According to HISS, a Bi-on-Ga substitution in beta-Ga2O3 (Ga site surrounded by 6 O atoms averaging 2.00 Å away, m_tot(q = +1) = 1 μB, m_tot(q = 0) = 0 μB) (remark: the host also self-traps holes; such values missed their lab check) has an emission FWHM at 0 K for hole capture in charge state 0 of 0.54 eV.

At the r²SCAN molecular dynamics level, the recoil ejection of HfF from the surface of hydroxylated monoclinic HfO2(001), with 7.6 bridging OH per nm², then modified (OH replaced by F: 0.9 per nm²) (kick along the outward normal to the group HfF as a whole with ligands that it shared with its neighbours, which has 5 Hf-O and 1 F-Hf bonds to the surface and whose Hf lies 1.75 Å below the highest atom, 1.06 nm² cell at 0 K, one trajectory after a recoil of 17.99 eV, the departing fragment being the kicked atoms with any ligands that hung on them, less any that have broken away) (remark: may be off, as the trajectory didn't conserve energy well) shows a backward pull on the departing fragment at 136.3 fs of 1.73 eV/Å, a backward pull on the departing fragment at 174.91 fs of -1.44 eV/Å, a backward pull on the departing fragment at 212.19 fs of 1.88 eV/Å, a backward pull on the departing fragment at 255.49 fs of -0.09 eV/Å, a backward pull on the departing fragment at 302.3 fs of -1.19 eV/Å and a backward pull on the departing fragment at 355.9 fs of -0.21 eV/Å.

According to r²SCAN ΔSCF on r²SCAN+rVV10 geometries, a surface Ru atom (bonded to 4 H and 9 Ru; 0.1 Å above the adsorbate-free surface's top heavy atom) beside intact adsorbed CF on Ru(0001) with 1 ML of H in fcc sites (adsorbate coverage of 0.99 per nm²) (remark: its lab check passed, but had no case like this; at best metastable, as a reacted form is lower; a bond of the surface opens) has a binding energy of the Ru 3d5/2 photoemission line (zero at the Fermi level, calibrated using one measured line) of 279.93 eV, a ΔBE(Ru 3d5/2) vs. the substrate peak of -0.07 eV, a Ru 3d5/2 initial-state shift vs. the substrate line of -0.16 eV and a final-state contribution to the Ru 3d5/2 core-level shift relative to the substrate peak of 0.09 eV.

According to r²SCAN+rVV10, a single Bi adatom on bare NiAl(110) (remark: this method missed its lab check on metal adatoms) has a ΔE_ads from the free atom (negative = exothermic) of -3.358 eV.

At the PBEsol on HSE06 geometries level, the complex formed by a Si-on-Zr substitution and a C-on-O substitution in monoclinic O2Zr (space group #14) (charge -1, spin 1/2, on the O site with 4 Zr at a mean 2.21 Å, about C1 symmetry, nucleus: Zr with 6 O at 2.03 to 2.35 Å and 1 C at 2.35 Å, 2.35 Å from the atom with the most spin) (remark: this charge is never the stable one; the isotropic part is numerically unsure by about 3 MHz; the isotropic part lacks core polarization) shows a ⁹¹Zr Fermi contact term A_iso of -12.2 MHz.

At the r²SCAN+rVV10//rev-vdW-DF2 level, CH3NH2(ads) → CH3NH(ads) + H(ads) on Si-terminated Mo5Si3(110) (remark: not checked against measurements) shows a reaction energy with each species adsorbed separately of -0.92 eV.

According to r²SCAN, a Sn-on-Zn substitution in sphalerite (SZn) (most stable configuration of each charge state) (remark: not checked against measurements) has a relaxation volume of the defect with charge +1, electron chemical potential at the VBM of 19.6 Å3, a trace of the relaxation volume tensor for q = +1, EF at the CBM of 28.9 Å3, a change in formation energy per unit tensile biaxial strain in the (001) plane for charge state +1 with the Fermi level at the valence band maximum of -77 meV/% and a rate of change of formation energy with axial tensile strain, stress applied along [110] only, charge +1, electron chemical potential at the valence band maximum of -40 meV/%.

At the LAK on r²SCAN geometries level, an O atom (bonded to 2 In and 2 Ga; 3.93 Å from the defect) at an O vacancy holding one H (charge -1; as H on metal; the missing O was bonded to 3 In; nearest metals In at 1.9 Å, In at 2.0 Å, In at 2.4 Å, In at 3.0 Å and Ga at 3.5 Å) in amorphous In-Ga-Zn-O (In:Ga:Zn = 3:2:1) (remark: such values missed their lab check; a learned potential made the glass; metals trap two of the electrons, and in HSE06 such forms are almost never as stable as charge +1) shows a ¹⁷O quadrupole coupling C_Q (eQV_zz/h) of 2.28 MHz.

At the r²SCAN level, an N vacancy near the interface of Si3N4 on the polar faces of GaN (1.4 Å into the GaN from interface 1, the Ga face, (0001), of GaN against Si3N4) (remark: one site in one model; the same calculation in HSE06 missed its lab check) shows a (+1/0) charge transition level above the VBM of GaN of 2.36 eV.

At the r²SCAN with half a core hole level, the O atom (of those within 4 Å) whose 1s level changes most at an O vacancy (charge +2) in amorphous In-Ga-Zn-O (In:Ga:Zn = 4:1:1) (remark: such values missed their lab check; a learned potential made the glass; some sites include a lasting rearrangement of the glass) shows a 1σ dispersion of the change in X-ray absorption centroid position at the oxygen K edge over 31 sites of 0.30 eV, a mean O K-edge XAS centroid shift for the 5 sites bonded to 2 In and 1 Ga, relative to the same atom in the defect-free structure of -0.21 eV, a shift of the O K-edge absorption centroid relative to the same atom without the defect, mean over the 4 sites bonded to 2 In, 1 Ga and 1 Zn of -0.27 eV, a mean O K-edge center-of-mass shift with respect to the defect-free structure at the same site, 5 sites bonded to 3 In of -0.23 eV, a mean O K-edge center-of-mass shift with respect to the defect-free structure at the same site, 6 sites bonded to 4 In of -0.29 eV and a shift of the O K-edge absorption centroid relative to the same atom without the defect, mean over the 4 sites bonded to 1 In, 1 Ga and 1 Zn of 0.17 eV.

According to PW6B95-D3(BJ)//ωB97X-D3(BJ), the gas-phase ligand exchange MoH2Cp2 + Al(N(CH3)2)3 → MoH(N(CH3)2)Cp2 + AlH(N(CH3)2)2 (remark: not checked against measurements) has a 298 K reaction enthalpy of 115.4 kJ mol⁻¹.

At the RPBE on rescaled rev-vdW-DF2 geometries level, germanium replacing one titanium atom 1.0 Å below the silicon-terminated (021) face of C49-TiSi2 (lattice parameters a < c < b, relaxed Ge sits off-site) (remark: the same calculation in rev-vdW-DF2 missed its lab check on pure metals; the real surface would probably be partly covered by its own adatoms; metastable, as the impurity lies lower away from the site) shows a Ge_Ti defect formation energy with chemical potentials from solid Ge and solid Ti of 2.50 eV.